Task: estimate the HISS result for B11 TiAg in P4/nmm (+2.4% uniaxial strain along [110]) (remark: without LO-TO splitting).
Answer: highest-frequency Γ mode without LO–TO splitting 325 cm⁻¹

Task: estimate the MACE-MPA-0 (machine-learned potential) result for VRuIrGa in F-43m (at 1.5 GPa) (remark: without LO-TO splitting).
Answer: highest-frequency Γ mode without LO–TO splitting 227 cm⁻¹

Q: What does PBEsol give for ordered Ca₂AsBr₀.₅I₀.₅ in R3̄m, rhombohedral (in the Sr₄As₂BrI lattice) (remark: without LO-TO splitting)?
A: The highest-frequency Γ mode without LO–TO splitting is 205 cm⁻¹.

Q: What does r2SCAN give for Ag₂PbS₄Zn in I4̄, tetragonal (remark: without LO-TO splitting)?
A: The highest-frequency Γ mode without LO–TO splitting is 296 cm⁻¹.

Task: estimate the r2SCAN result for ordered Mg₀.₅Cd₀.₅Te in P4/mmm, tetragonal (remark: without LO-TO splitting).
Answer: highest-frequency Γ mode without LO–TO splitting 138 cm⁻¹

Task: estimate the PET-MAD-S 1.6 (machine-learned potential) result for As₂Ir₂Rb in I4/mmm, tetragonal (remark: without LO-TO splitting).
Answer: highest-frequency Γ mode without LO–TO splitting 265 cm⁻¹

Task: estimate the r2SCAN result for ordered Cd₀.₂₅Hg₀.₇₅Te in I4̄2m, tetragonal (+2.25% shear deformation between [001] and [110]) (remark: without LO-TO splitting).
Answer: highest-frequency Γ mode without LO–TO splitting 146 cm⁻¹

Task: estimate the PBEsol result for N₄NbTi₂Zr in Pmm2, orthorhombic (remark: without LO-TO splitting).
Answer: highest-frequency Γ mode without LO–TO splitting 687 cm⁻¹

Task: estimate the r2SCAN result for BeSeTe₄Zn₄ in Imm2, orthorhombic (remark: without LO-TO splitting).
Answer: highest-frequency Γ mode without LO–TO splitting 439 cm⁻¹

Q: What does SevenNet-0 (machine-learned potential) give for AlBaSr₂ in P4mm, tetragonal (remark: without LO-TO splitting)?
A: The highest-frequency Γ mode without LO–TO splitting is 163 cm⁻¹.

Task: estimate the PBEsol result for Cl₆InLi₂Na in R3, rhombohedral (remark: without LO-TO splitting).
Answer: highest-frequency Γ mode without LO–TO splitting 287 cm⁻¹

Task: estimate the MACE-MPA-0 (machine-learned potential) result for Ti4GaSi in I422 (remark: without LO-TO splitting).
Answer: highest-frequency Γ mode without LO–TO splitting 287 cm⁻¹

Task: estimate the PBEsol result for GeIrSiTi in P4mm, tetragonal (remark: without LO-TO splitting).
Answer: highest-frequency Γ mode without LO–TO splitting 371 cm⁻¹

Task: estimate the PBEsol result for Fr2LuAgBr6 in Fm-3m (-0.75% uniaxial strain along [110]) (remark: without LO-TO splitting).
Answer: highest-frequency Γ mode without LO–TO splitting 185 cm⁻¹

Task: estimate the r2SCAN result for MgLuAlO4 in Imma (-1% uniaxial strain along [010]) (remark: without LO-TO splitting).
Answer: highest-frequency Γ mode without LO–TO splitting 676 cm⁻¹

Task: estimate the PET-OMAD-S (machine-learned potential) result for Pb8Si7C in R3m (remark: without LO-TO splitting).
Answer: highest-frequency Γ mode without LO–TO splitting 456 cm⁻¹